Calculated properties

## trigonal Ba5W4O15 (P-3m1, no. 164), (0001) surface plane
DFT-r2SCAN results
remark: on (0001), next to O
DFT-r2SCAN energy of side-by-side H2 dissociation products: 2.08 eV

## tetragonal TiNi15Cu14H16 (P4, no. 75)
DFT-r2SCAN results
mean atomic volume: 8 Å³/atom

## hexagonal MnFeAs (P-62m, no. 189)
DFT-r2SCAN results
formation enthalpy: -0.2 eV per atom

## tetragonal PtTi7O16 (P-42m, no. 111), neutral O-site vacancy
DFT-r2SCAN results
net moment change per monovacancy (ΔM_vac): 0.00 Bohr magnetons